Relaxed structures from a DFT study of these cases:
- a 2-atom Mn cluster on bare β-Mo2N(001)
- a single Mn adatom on bare β-Mo2N(001)
- a 3-atom Mn cluster on bare β-Mo2N(001)
- a 4-atom Mn cluster on bare β-Mo2N(001)
- a 5-atom Mn cluster on bare β-Mo2N(001)
- a 6-atom Mn cluster on bare β-Mo2N(001)

They can include metastable forms and reference structures, such as a clean host or a free molecule. Learned potentials proposed many of the starting structures, and made any amorphous part.

A slab (MnMo64N32, net moment 3.4 μB), relaxed in PBEsol with the first 48 atoms held:
97
Lattice="12.0144 0 0 0 12.0144 0 0 0 24.9" pbc="T T F"
Mo 3.004 0 2
Mo 9.011 0 2
Mo 0 3.004 2
Mo 6.007 3.004 2
Mo 3.004 6.007 2
Mo 9.011 6.007 2
Mo 0 9.011 2
Mo 6.007 9.011 2
N 4.505 1.502 2.11
N 10.513 1.502 2.11
N 1.502 4.505 2.11
N 7.509 4.505 2.11
N 4.505 7.509 2.11
N 10.513 7.509 2.11
N 1.502 10.513 2.11
N 7.509 10.513 2.11
Mo 0 0 2.221
Mo 6.007 0 2.221
Mo 3.004 3.004 2.221
Mo 9.011 3.004 2.221
Mo 0 6.007 2.221
Mo 6.007 6.007 2.221
Mo 3.004 9.011 2.221
Mo 9.011 9.011 2.221
Mo 1.502 1.502 3.975
Mo 7.509 1.502 3.975
Mo 4.505 4.505 3.975
Mo 10.513 4.505 3.975
Mo 1.502 7.509 3.975
Mo 7.509 7.509 3.975
Mo 4.505 10.513 3.975
Mo 10.513 10.513 3.975
N 3.004 0 4.085
N 9.011 0 4.085
N 0 3.004 4.085
N 6.007 3.004 4.085
N 3.004 6.007 4.085
N 9.011 6.007 4.085
N 0 9.011 4.085
N 6.007 9.011 4.085
Mo 4.505 1.502 4.196
Mo 10.513 1.502 4.196
Mo 1.502 4.505 4.196
Mo 7.509 4.505 4.196
Mo 4.505 7.509 4.196
Mo 10.513 7.509 4.196
Mo 1.502 10.513 4.196
Mo 7.509 10.513 4.196
N 1.508 1.496 6.057
N 7.509 1.502 6.055
N 4.505 4.505 6.055
N 10.511 4.507 6.057
N 1.502 7.509 6.055
N 7.511 7.507 6.057
N 4.5 10.518 6.057
N 10.513 10.512 6.055
Mo 6.003 0.007 6.16
Mo 3.01 2.999 6.16
Mo 9.022 3.005 6.154
Mo -0.001 5.996 6.154
Mo 6.008 6.019 6.154
Mo 2.998 9.014 6.16
Mo 9 9.009 6.154
Mo 0.004 12.008 6.16
Mo 3.004 0.001 6.271
Mo 9.011 0 6.266
Mo 0.011 2.993 6.26
Mo 5.997 2.994 6.26
Mo 3.004 6.008 6.266
Mo 9.011 6.007 6.279
Mo 0.009 9.02 6.26
Mo 5.996 9.021 6.26
Mo 4.51 1.506 7.946
Mo 10.519 1.492 7.945
Mo 1.512 4.498 7.945
Mo 4.495 7.516 7.945
Mo 1.498 10.508 7.946
Mo 7.503 10.523 7.945
Mo 1.494 1.51 8.031
Mo 7.5 1.494 8.028
Mo 4.498 4.497 8.028
Mo 7.518 4.514 7.999
Mo 1.509 7.518 8.028
Mo 10.504 7.5 7.999
Mo 4.514 10.504 8.031
Mo 10.522 10.521 8.028
Mo 10.517 4.503 8.06
Mo 7.506 7.512 8.06
N 5.996 0.005 8.316
N 3.009 2.992 8.317
N 9.021 2.954 8.274
N 0.05 5.998 8.275
N 5.957 6.017 8.275
N 2.999 9.023 8.317
N 9.001 9.061 8.274
N 0.012 12.01 8.317
Mn 9.009 6.006 9.527

A slab (MnMo64N32, net moment 3.2 μB), relaxed in PBEsol with the first 48 atoms held:
97
Lattice="12.0144 0 0 0 12.0144 0 0 0 24.9" pbc="T T F"
Mo 3.004 0 2
Mo 9.011 0 2
Mo 0 3.004 2
Mo 6.007 3.004 2
Mo 3.004 6.007 2
Mo 9.011 6.007 2
Mo 0 9.011 2
Mo 6.007 9.011 2
N 4.505 1.502 2.11
N 10.513 1.502 2.11
N 1.502 4.505 2.11
N 7.509 4.505 2.11
N 4.505 7.509 2.11
N 10.513 7.509 2.11
N 1.502 10.513 2.11
N 7.509 10.513 2.11
Mo 0 0 2.221
Mo 6.007 0 2.221
Mo 3.004 3.004 2.221
Mo 9.011 3.004 2.221
Mo 0 6.007 2.221
Mo 6.007 6.007 2.221
Mo 3.004 9.011 2.221
Mo 9.011 9.011 2.221
Mo 1.502 1.502 3.975
Mo 7.509 1.502 3.975
Mo 4.505 4.505 3.975
Mo 10.513 4.505 3.975
Mo 1.502 7.509 3.975
Mo 7.509 7.509 3.975
Mo 4.505 10.513 3.975
Mo 10.513 10.513 3.975
N 3.004 0 4.085
N 9.011 0 4.085
N 0 3.004 4.085
N 6.007 3.004 4.085
N 3.004 6.007 4.085
N 9.011 6.007 4.085
N 0 9.011 4.085
N 6.007 9.011 4.085
Mo 4.505 1.502 4.196
Mo 10.513 1.502 4.196
Mo 1.502 4.505 4.196
Mo 7.509 4.505 4.196
Mo 4.505 7.509 4.196
Mo 10.513 7.509 4.196
Mo 1.502 10.513 4.196
Mo 7.509 10.513 4.196
N 1.502 1.502 6.058
N 7.516 1.495 6.059
N 4.502 4.509 6.061
N 10.513 4.506 6.058
N 1.505 7.506 6.06
N 7.509 7.509 6.058
N 4.505 10.513 6.058
N 10.506 10.519 6.059
Mo 12.012 0.006 6.16
Mo 3.016 3.006 6.154
Mo 9.017 3.001 6.16
Mo 0.002 6.02 6.154
Mo 6.005 5.995 6.154
Mo 2.991 9.008 6.154
Mo 9.005 9.014 6.159
Mo 6.01 12.009 6.16
Mo 3.004 0 6.267
Mo 9.011 0 6.272
Mo 6.021 2.989 6.261
Mo 12.004 2.993 6.262
Mo 3.003 6.007 6.285
Mo 9.011 6.007 6.267
Mo 6.017 9.021 6.262
Mo 12 9.025 6.261
Mo 4.512 1.489 7.944
Mo 10.517 1.507 7.943
Mo 7.522 4.499 7.944
Mo 10.5 7.515 7.944
Mo 1.495 10.525 7.944
Mo 7.504 10.508 7.943
Mo 1.493 1.495 8.031
Mo 7.499 1.511 8.033
Mo 1.504 4.508 8
Mo 10.506 4.497 8.03
Mo 4.503 7.507 8
Mo 7.516 7.518 8.03
Mo 4.514 10.52 8.03
Mo 10.522 10.503 8.033
Mo 4.52 4.491 8.061
Mo 1.488 7.523 8.061
N 12.002 0.005 8.321
N 3.014 2.949 8.28
N 9.016 2.991 8.321
N 6.062 5.997 8.28
N 11.96 6.018 8.28
N 9.005 9.023 8.321
N 2.993 9.066 8.28
N 6.02 12.009 8.321
Mn 3.003 6.007 9.471

A slab (MnMo64N32, net moment 3.2 μB), relaxed in PBEsol with the first 48 atoms held:
97
Lattice="12.0144 0 0 0 12.0144 0 0 0 24.9" pbc="T T F"
Mo 3.004 0 2
Mo 9.011 0 2
Mo 0 3.004 2
Mo 6.007 3.004 2
Mo 3.004 6.007 2
Mo 9.011 6.007 2
Mo 0 9.011 2
Mo 6.007 9.011 2
N 4.505 1.502 2.11
N 10.513 1.502 2.11
N 1.502 4.505 2.11
N 7.509 4.505 2.11
N 4.505 7.509 2.11
N 10.513 7.509 2.11
N 1.502 10.513 2.11
N 7.509 10.513 2.11
Mo 0 0 2.221
Mo 6.007 0 2.221
Mo 3.004 3.004 2.221
Mo 9.011 3.004 2.221
Mo 0 6.007 2.221
Mo 6.007 6.007 2.221
Mo 3.004 9.011 2.221
Mo 9.011 9.011 2.221
Mo 1.502 1.502 3.975
Mo 7.509 1.502 3.975
Mo 4.505 4.505 3.975
Mo 10.513 4.505 3.975
Mo 1.502 7.509 3.975
Mo 7.509 7.509 3.975
Mo 4.505 10.513 3.975
Mo 10.513 10.513 3.975
N 3.004 0 4.085
N 9.011 0 4.085
N 0 3.004 4.085
N 6.007 3.004 4.085
N 3.004 6.007 4.085
N 9.011 6.007 4.085
N 0 9.011 4.085
N 6.007 9.011 4.085
Mo 4.505 1.502 4.196
Mo 10.513 1.502 4.196
Mo 1.502 4.505 4.196
Mo 7.509 4.505 4.196
Mo 4.505 7.509 4.196
Mo 10.513 7.509 4.196
Mo 1.502 10.513 4.196
Mo 7.509 10.513 4.196
N 1.509 1.495 6.06
N 7.509 1.502 6.058
N 4.506 4.505 6.058
N 10.51 4.508 6.06
N 1.502 7.509 6.058
N 7.512 7.506 6.06
N 4.498 10.52 6.06
N 10.512 10.512 6.058
Mo 6.004 0.006 6.16
Mo 3.01 3 6.16
Mo 9.023 3.006 6.154
Mo 6.009 6.019 6.154
Mo 12.012 5.995 6.154
Mo 2.998 9.014 6.16
Mo 8.999 9.009 6.154
Mo 0.003 12.009 6.16
Mo 3.004 0 6.272
Mo 9.011 0 6.266
Mo 0.014 2.99 6.261
Mo 5.997 2.994 6.261
Mo 3.004 6.007 6.266
Mo 9.011 6.007 6.284
Mo 0.01 9.021 6.261
Mo 5.994 9.024 6.261
Mo 4.51 1.507 7.941
Mo 10.519 1.49 7.941
Mo 1.514 4.499 7.941
Mo 4.493 7.516 7.941
Mo 1.497 10.508 7.94
Mo 7.503 10.525 7.941
Mo 1.492 1.512 8.033
Mo 7.5 1.495 8.03
Mo 4.499 4.497 8.03
Mo 7.513 4.51 8
Mo 1.509 7.518 8.03
Mo 10.508 7.505 8
Mo 4.515 10.503 8.032
Mo 10.522 10.52 8.03
Mo 10.523 4.496 8.062
Mo 7.499 7.519 8.062
N 5.995 0.005 8.323
N 3.009 2.992 8.323
N 9.021 2.95 8.28
N 0.053 5.997 8.281
N 5.954 6.018 8.281
N 2.998 9.023 8.323
N 9 9.064 8.28
N 0.012 12.009 8.323
Mn 9.01 6.007 9.497

A slab (MnMo64N32, net moment 3.1 μB), relaxed in r2SCAN+rVV10 with the first 48 atoms held:
97
Lattice="12.0144 0 0 0 12.0144 0 0 0 24.9" pbc="T T F"
Mo 3.004 0 2
Mo 9.011 0 2
Mo 0 3.004 2
Mo 6.007 3.004 2
Mo 3.004 6.007 2
Mo 9.011 6.007 2
Mo 0 9.011 2
Mo 6.007 9.011 2
N 4.505 1.502 2.11
N 10.513 1.502 2.11
N 1.502 4.505 2.11
N 7.509 4.505 2.11
N 4.505 7.509 2.11
N 10.513 7.509 2.11
N 1.502 10.513 2.11
N 7.509 10.513 2.11
Mo 0 0 2.221
Mo 6.007 0 2.221
Mo 3.004 3.004 2.221
Mo 9.011 3.004 2.221
Mo 0 6.007 2.221
Mo 6.007 6.007 2.221
Mo 3.004 9.011 2.221
Mo 9.011 9.011 2.221
Mo 1.502 1.502 3.975
Mo 7.509 1.502 3.975
Mo 4.505 4.505 3.975
Mo 10.513 4.505 3.975
Mo 1.502 7.509 3.975
Mo 7.509 7.509 3.975
Mo 4.505 10.513 3.975
Mo 10.513 10.513 3.975
N 3.004 0 4.085
N 9.011 0 4.085
N 0 3.004 4.085
N 6.007 3.004 4.085
N 3.004 6.007 4.085
N 9.011 6.007 4.085
N 0 9.011 4.085
N 6.007 9.011 4.085
Mo 4.505 1.502 4.196
Mo 10.513 1.502 4.196
Mo 1.502 4.505 4.196
Mo 7.509 4.505 4.196
Mo 4.505 7.509 4.196
Mo 10.513 7.509 4.196
Mo 1.502 10.513 4.196
Mo 7.509 10.513 4.196
N 1.5 1.501 6.072
N 7.514 1.493 6.074
N 4.502 4.505 6.072
N 10.512 4.504 6.072
N 1.501 7.505 6.071
N 7.506 7.507 6.072
N 4.503 10.509 6.072
N 10.504 10.518 6.074
Mo 12.011 0.009 6.179
Mo 3.021 3.001 6.165
Mo 9.02 3 6.179
Mo 6.008 5.989 6.162
Mo 12.012 6.024 6.165
Mo 2.986 9.012 6.161
Mo 9.001 9.015 6.179
Mo 6.011 12.005 6.18
Mo 6.019 2.99 6.294
Mo 12.006 2.995 6.298
Mo 3.002 6.005 6.317
Mo 9.009 6.005 6.299
Mo 6.012 9.016 6.298
Mo 12 9.022 6.294
Mo 3.001 12.012 6.299
Mo 9.009 12.013 6.304
Mo 4.511 1.488 7.966
Mo 10.519 1.508 7.962
Mo 1.523 4.527 8.023
Mo 7.52 4.498 7.966
Mo 4.482 7.486 8.023
Mo 10.499 7.515 7.965
Mo 1.495 10.524 7.966
Mo 7.501 10.505 7.961
Mo 1.495 1.49 8.06
Mo 7.494 1.515 8.063
Mo 4.518 4.49 8.088
Mo 10.501 4.498 8.06
Mo 1.486 7.522 8.087
Mo 7.521 7.515 8.059
Mo 4.512 10.525 8.059
Mo 10.526 10.497 8.063
N 3.018 2.95 8.309
N 6.059 5.992 8.306
N 11.961 6.021 8.309
N 2.989 9.062 8.306
N 12 0.005 8.367
N 9.016 2.989 8.367
N 9.004 9.024 8.368
N 6.02 12.008 8.368
Mn 3.006 6.008 9.754

A slab (MnMo64N32, net moment 3.4 μB), relaxed in RPBE with the first 48 atoms held:
97
Lattice="12.0144 0 0 0 12.0144 0 0 0 24.9" pbc="T T F"
Mo 3.004 0 2
Mo 9.011 0 2
Mo 0 3.004 2
Mo 6.007 3.004 2
Mo 3.004 6.007 2
Mo 9.011 6.007 2
Mo 0 9.011 2
Mo 6.007 9.011 2
N 4.505 1.502 2.11
N 10.513 1.502 2.11
N 1.502 4.505 2.11
N 7.509 4.505 2.11
N 4.505 7.509 2.11
N 10.513 7.509 2.11
N 1.502 10.513 2.11
N 7.509 10.513 2.11
Mo 0 0 2.221
Mo 6.007 0 2.221
Mo 3.004 3.004 2.221
Mo 9.011 3.004 2.221
Mo 0 6.007 2.221
Mo 6.007 6.007 2.221
Mo 3.004 9.011 2.221
Mo 9.011 9.011 2.221
Mo 1.502 1.502 3.975
Mo 7.509 1.502 3.975
Mo 4.505 4.505 3.975
Mo 10.513 4.505 3.975
Mo 1.502 7.509 3.975
Mo 7.509 7.509 3.975
Mo 4.505 10.513 3.975
Mo 10.513 10.513 3.975
N 3.004 0 4.085
N 9.011 0 4.085
N 0 3.004 4.085
N 6.007 3.004 4.085
N 3.004 6.007 4.085
N 9.011 6.007 4.085
N 0 9.011 4.085
N 6.007 9.011 4.085
Mo 4.505 1.502 4.196
Mo 10.513 1.502 4.196
Mo 1.502 4.505 4.196
Mo 7.509 4.505 4.196
Mo 4.505 7.509 4.196
Mo 10.513 7.509 4.196
Mo 1.502 10.513 4.196
Mo 7.509 10.513 4.196
N 1.503 1.503 6.127
N 7.515 1.496 6.128
N 4.504 4.507 6.129
N 10.514 4.507 6.127
N 1.503 7.507 6.128
N 7.508 7.508 6.127
N 4.504 10.511 6.127
N 10.507 10.518 6.128
Mo 3.017 3.008 6.248
Mo 0.004 6.021 6.248
Mo 6.003 5.993 6.248
Mo 2.99 9.007 6.248
Mo 12.013 0.006 6.251
Mo 6.019 2.992 6.349
Mo 9.017 3.002 6.251
Mo 12.008 2.997 6.349
Mo 6.014 9.018 6.348
Mo 9.005 9.013 6.251
Mo 12.002 9.023 6.349
Mo 6.009 12.008 6.251
Mo 3.004 0 6.354
Mo 9.011 0 6.356
Mo 3.003 6.007 6.371
Mo 9.011 6.007 6.354
Mo 1.491 1.494 8.137
Mo 4.513 1.49 8.063
Mo 7.5 1.511 8.14
Mo 10.517 1.506 8.061
Mo 1.523 4.527 8.124
Mo 7.521 4.498 8.063
Mo 10.505 4.495 8.137
Mo 4.484 7.487 8.123
Mo 7.516 7.52 8.137
Mo 10.501 7.517 8.063
Mo 1.494 10.525 8.063
Mo 4.516 10.52 8.137
Mo 7.505 10.508 8.061
Mo 10.522 10.504 8.14
Mo 4.507 4.504 8.176
Mo 1.5 7.511 8.176
N 3.014 2.952 8.431
N 6.059 5.997 8.431
N 11.963 6.018 8.431
N 2.993 9.062 8.431
N 12.002 0.006 8.48
N 9.017 2.99 8.48
N 9.005 9.024 8.479
N 6.02 12.008 8.48
Mn 3.004 6.007 9.842

A slab (Mn2Mo64N32, net moment 7.8 μB), relaxed in PBEsol with the first 48 atoms held:
98
Lattice="12.0144 0 0 0 12.0144 0 0 0 24.9" pbc="T T F"
Mo 3.004 0 2
Mo 9.011 0 2
Mo 0 3.004 2
Mo 6.007 3.004 2
Mo 3.004 6.007 2
Mo 9.011 6.007 2
Mo 0 9.011 2
Mo 6.007 9.011 2
N 4.505 1.502 2.11
N 10.513 1.502 2.11
N 1.502 4.505 2.11
N 7.509 4.505 2.11
N 4.505 7.509 2.11
N 10.513 7.509 2.11
N 1.502 10.513 2.11
N 7.509 10.513 2.11
Mo 0 0 2.221
Mo 6.007 0 2.221
Mo 3.004 3.004 2.221
Mo 9.011 3.004 2.221
Mo 0 6.007 2.221
Mo 6.007 6.007 2.221
Mo 3.004 9.011 2.221
Mo 9.011 9.011 2.221
Mo 1.502 1.502 3.975
Mo 7.509 1.502 3.975
Mo 4.505 4.505 3.975
Mo 10.513 4.505 3.975
Mo 1.502 7.509 3.975
Mo 7.509 7.509 3.975
Mo 4.505 10.513 3.975
Mo 10.513 10.513 3.975
N 3.004 0 4.085
N 9.011 0 4.085
N 0 3.004 4.085
N 6.007 3.004 4.085
N 3.004 6.007 4.085
N 9.011 6.007 4.085
N 0 9.011 4.085
N 6.007 9.011 4.085
Mo 4.505 1.502 4.196
Mo 10.513 1.502 4.196
Mo 1.502 4.505 4.196
Mo 7.509 4.505 4.196
Mo 4.505 7.509 4.196
Mo 10.513 7.509 4.196
Mo 1.502 10.513 4.196
Mo 7.509 10.513 4.196
Mo 9.008 3.005 6.05
N 1.505 1.495 6.058
N 7.505 1.5 6.062
N 4.505 4.505 6.053
N 10.51 4.508 6.064
Mo 5.991 6.04 6.143
N 1.501 7.507 6.061
N 7.511 7.504 6.062
N 4.503 10.52 6.061
N 10.511 10.509 6.055
Mo 6.009 0.014 6.174
Mo 3.007 2.999 6.159
Mo 12.009 6 6.165
Mo 2.998 9.017 6.154
Mo 8.998 9.008 6.154
Mo 0.007 12.004 6.159
Mo 3.001 -0.001 6.274
Mo 0.015 3.004 6.258
Mo 5.979 2.969 6.251
Mo 3.01 6.009 6.266
Mo 9.04 6.025 6.279
Mo 0.015 9.028 6.264
Mo 5.994 9.022 6.261
Mo 9.002 12.007 6.264
Mo 1.523 4.498 7.949
Mo 1.483 1.513 8.03
Mo 4.501 1.508 7.952
Mo 10.521 1.48 7.957
Mo 4.516 4.499 8.024
Mo 7.502 4.504 8.002
Mo 1.513 7.519 8.033
Mo 4.492 7.516 7.952
Mo 10.5 7.512 8.01
Mo 1.503 10.501 7.953
Mo 4.515 10.5 8.034
Mo 7.507 10.517 7.953
Mo 10.52 10.538 8.028
Mo 7.452 1.445 8.056
N 9.036 2.942 8.075
Mo 10.602 4.561 8.086
Mo 7.517 7.505 8.058
N 3.009 2.996 8.315
N 0.078 6.028 8.321
N 5.951 6.031 8.279
N 3.002 9.022 8.322
N 9.006 9.064 8.28
N 0.029 11.998 8.317
N 5.973 11.994 8.35
Mn 8.989 5.944 9.569
Mn 8.931 3.303 9.957

A slab (Mn2Mo64N32, net moment 7.7 μB), relaxed in PBEsol with the first 48 atoms held:
98
Lattice="12.0144 0 0 0 12.0144 0 0 0 24.9" pbc="T T F"
Mo 3.004 0 2
Mo 9.011 0 2
Mo 0 3.004 2
Mo 6.007 3.004 2
Mo 3.004 6.007 2
Mo 9.011 6.007 2
Mo 0 9.011 2
Mo 6.007 9.011 2
N 4.505 1.502 2.11
N 10.513 1.502 2.11
N 1.502 4.505 2.11
N 7.509 4.505 2.11
N 4.505 7.509 2.11
N 10.513 7.509 2.11
N 1.502 10.513 2.11
N 7.509 10.513 2.11
Mo 0 0 2.221
Mo 6.007 0 2.221
Mo 3.004 3.004 2.221
Mo 9.011 3.004 2.221
Mo 0 6.007 2.221
Mo 6.007 6.007 2.221
Mo 3.004 9.011 2.221
Mo 9.011 9.011 2.221
Mo 1.502 1.502 3.975
Mo 7.509 1.502 3.975
Mo 4.505 4.505 3.975
Mo 10.513 4.505 3.975
Mo 1.502 7.509 3.975
Mo 7.509 7.509 3.975
Mo 4.505 10.513 3.975
Mo 10.513 10.513 3.975
N 3.004 0 4.085
N 9.011 0 4.085
N 0 3.004 4.085
N 6.007 3.004 4.085
N 3.004 6.007 4.085
N 9.011 6.007 4.085
N 0 9.011 4.085
N 6.007 9.011 4.085
Mo 4.505 1.502 4.196
Mo 10.513 1.502 4.196
Mo 1.502 4.505 4.196
Mo 7.509 4.505 4.196
Mo 4.505 7.509 4.196
Mo 10.513 7.509 4.196
Mo 1.502 10.513 4.196
Mo 7.509 10.513 4.196
Mo 9.008 3.006 6.047
N 1.505 1.495 6.058
N 7.505 1.501 6.063
N 4.504 4.504 6.054
N 10.509 4.508 6.064
Mo 5.993 6.039 6.143
N 1.501 7.507 6.061
N 7.511 7.504 6.062
N 4.502 10.52 6.061
N 10.51 10.509 6.055
Mo 6.01 0.014 6.175
Mo 3.006 2.999 6.16
Mo 12.009 6 6.165
Mo 2.998 9.017 6.153
Mo 8.998 9.008 6.153
Mo 0.005 12.005 6.158
Mo 3.001 0 6.274
Mo 0.015 3.003 6.258
Mo 5.98 2.97 6.252
Mo 3.009 6.008 6.266
Mo 9.04 6.025 6.279
Mo 0.014 9.027 6.264
Mo 5.995 9.023 6.261
Mo 9.002 12.008 6.264
Mo 4.501 1.508 7.947
Mo 1.522 4.497 7.945
Mo 4.492 7.515 7.947
Mo 1.502 10.501 7.948
Mo 7.507 10.517 7.949
Mo 1.482 1.513 8.029
Mo 10.521 1.48 7.954
Mo 4.515 4.499 8.023
Mo 7.502 4.504 8
Mo 1.512 7.519 8.033
Mo 10.498 7.51 8.007
Mo 4.514 10.5 8.033
Mo 10.52 10.537 8.028
Mo 7.452 1.446 8.056
N 9.037 2.943 8.072
Mo 10.603 4.56 8.085
Mo 7.517 7.506 8.057
N 3.009 2.997 8.317
N 0.078 6.027 8.323
N 5.951 6.031 8.281
N 3.001 9.021 8.324
N 9.006 9.065 8.281
N 0.029 11.998 8.318
N 5.973 11.995 8.353
Mn 8.989 5.943 9.566
Mn 8.925 3.3 9.952

A slab (Mn2Mo64N32, net moment 0.4 μB), relaxed in PBEsol with the first 48 atoms held:
98
Lattice="12.0144 0 0 0 12.0144 0 0 0 24.9" pbc="T T F"
Mo 3.004 0 2
Mo 9.011 0 2
Mo 0 3.004 2
Mo 6.007 3.004 2
Mo 3.004 6.007 2
Mo 9.011 6.007 2
Mo 0 9.011 2
Mo 6.007 9.011 2
N 4.505 1.502 2.11
N 10.513 1.502 2.11
N 1.502 4.505 2.11
N 7.509 4.505 2.11
N 4.505 7.509 2.11
N 10.513 7.509 2.11
N 1.502 10.513 2.11
N 7.509 10.513 2.11
Mo 0 0 2.221
Mo 6.007 0 2.221
Mo 3.004 3.004 2.221
Mo 9.011 3.004 2.221
Mo 0 6.007 2.221
Mo 6.007 6.007 2.221
Mo 3.004 9.011 2.221
Mo 9.011 9.011 2.221
Mo 1.502 1.502 3.975
Mo 7.509 1.502 3.975
Mo 4.505 4.505 3.975
Mo 10.513 4.505 3.975
Mo 1.502 7.509 3.975
Mo 7.509 7.509 3.975
Mo 4.505 10.513 3.975
Mo 10.513 10.513 3.975
N 3.004 0 4.085
N 9.011 0 4.085
N 0 3.004 4.085
N 6.007 3.004 4.085
N 3.004 6.007 4.085
N 9.011 6.007 4.085
N 0 9.011 4.085
N 6.007 9.011 4.085
Mo 4.505 1.502 4.196
Mo 10.513 1.502 4.196
Mo 1.502 4.505 4.196
Mo 7.509 4.505 4.196
Mo 4.505 7.509 4.196
Mo 10.513 7.509 4.196
Mo 1.502 10.513 4.196
Mo 7.509 10.513 4.196
Mo 11.998 0.035 6.132
N 1.503 1.498 6.062
N 7.509 1.499 6.061
N 4.504 4.501 6.056
N 10.51 4.513 6.061
N 1.5 7.508 6.066
N 7.515 7.501 6.058
Mo 2.998 9.019 6.085
N 4.5 10.515 6.062
N 10.511 10.511 6.052
Mo 2.985 3.003 6.156
Mo 9.005 3.009 6.153
Mo 0.003 6.021 6.174
Mo 6.012 5.998 6.156
Mo 9.013 9.006 6.16
Mo 6.002 12.006 6.16
Mo 3.031 0.013 6.287
Mo 9.017 0 6.264
Mo 6.02 3.015 6.265
Mo 12.002 3.018 6.263
Mo 2.997 5.999 6.268
Mo 9.011 6.006 6.275
Mo 6.022 8.998 6.26
Mo 11.991 8.978 6.254
Mo 10.495 1.506 7.943
Mo 7.509 4.491 7.945
Mo 10.51 7.513 7.945
Mo 7.53 10.501 7.941
Mo 4.491 1.498 8.005
Mo 7.524 1.507 8.032
Mo 1.497 4.513 7.95
Mo 4.509 4.522 8.029
Mo 10.523 4.489 8.034
Mo 4.523 7.482 7.952
Mo 7.493 7.517 8.029
Mo 1.471 10.513 7.998
Mo 10.514 10.502 8.022
Mo 1.506 1.494 8.06
Mo 1.444 7.457 8.058
N 3.039 8.933 8.126
Mo 4.617 10.556 8.082
N 6.091 0.019 8.317
N 11.951 0.024 8.271
N 9.009 3.014 8.325
N 2.993 3.056 8.285
N 6.036 5.983 8.318
N 9.016 9 8.318
N 11.981 5.99 8.353
Mn 3.02 11.949 9.509
Mn 2.844 9.456 9.954

A slab (Mn2Mo64N32, net moment 7.5 μB), relaxed in r2SCAN+rVV10 with the first 48 atoms held:
98
Lattice="12.0144 0 0 0 12.0144 0 0 0 24.9" pbc="T T F"
Mo 3.004 0 2
Mo 9.011 0 2
Mo 0 3.004 2
Mo 6.007 3.004 2
Mo 3.004 6.007 2
Mo 9.011 6.007 2
Mo 0 9.011 2
Mo 6.007 9.011 2
N 4.505 1.502 2.11
N 10.513 1.502 2.11
N 1.502 4.505 2.11
N 7.509 4.505 2.11
N 4.505 7.509 2.11
N 10.513 7.509 2.11
N 1.502 10.513 2.11
N 7.509 10.513 2.11
Mo 0 0 2.221
Mo 6.007 0 2.221
Mo 3.004 3.004 2.221
Mo 9.011 3.004 2.221
Mo 0 6.007 2.221
Mo 6.007 6.007 2.221
Mo 3.004 9.011 2.221
Mo 9.011 9.011 2.221
Mo 1.502 1.502 3.975
Mo 7.509 1.502 3.975
Mo 4.505 4.505 3.975
Mo 10.513 4.505 3.975
Mo 1.502 7.509 3.975
Mo 7.509 7.509 3.975
Mo 4.505 10.513 3.975
Mo 10.513 10.513 3.975
N 3.004 0 4.085
N 9.011 0 4.085
N 0 3.004 4.085
N 6.007 3.004 4.085
N 3.004 6.007 4.085
N 9.011 6.007 4.085
N 0 9.011 4.085
N 6.007 9.011 4.085
Mo 4.505 1.502 4.196
Mo 10.513 1.502 4.196
Mo 1.502 4.505 4.196
Mo 7.509 4.505 4.196
Mo 4.505 7.509 4.196
Mo 10.513 7.509 4.196
Mo 1.502 10.513 4.196
Mo 7.509 10.513 4.196
Mo 9.011 3.002 6.01
N 1.505 1.494 6.074
N 7.508 1.504 6.078
N 4.504 4.505 6.07
N 10.508 4.505 6.073
N 1.498 7.505 6.081
N 7.509 7.503 6.077
N 4.504 10.524 6.078
N 10.508 10.507 6.066
Mo 6.015 0.021 6.2
Mo 3.009 3 6.181
Mo 5.998 6.038 6.161
Mo 12.007 5.992 6.192
Mo 2.998 9.017 6.172
Mo 8.993 9.009 6.16
Mo 0 12.008 6.169
Mo 0.018 3.009 6.291
Mo 5.986 2.979 6.29
Mo 3.008 6.006 6.299
Mo 9.042 6.028 6.315
Mo 0.017 9.032 6.296
Mo 5.994 9.026 6.296
Mo 2.997 12.012 6.31
Mo 9 12.009 6.296
Mo 4.5 1.507 7.967
Mo 10.504 1.489 7.979
N 9.028 2.973 8.034
Mo 1.526 4.499 7.968
Mo 7.522 4.504 8.005
Mo 4.493 7.518 7.967
Mo 10.482 7.499 8.036
Mo 1.5 10.502 7.97
Mo 7.504 10.516 7.968
Mo 7.439 1.43 8.094
Mo 1.476 1.522 8.059
Mo 4.512 4.495 8.054
Mo 10.621 4.556 8.113
Mo 1.513 7.52 8.065
Mo 7.511 7.51 8.086
Mo 4.514 10.493 8.067
Mo 10.517 10.551 8.052
N 5.949 6.033 8.316
N 9.003 9.07 8.302
N 3.009 2.995 8.367
N 0.086 6.03 8.375
N 2.999 9.022 8.375
N 0.026 12.004 8.354
N 5.964 11.989 8.41
Mn 9.013 5.934 9.767
Mn 8.982 3.145 10.041
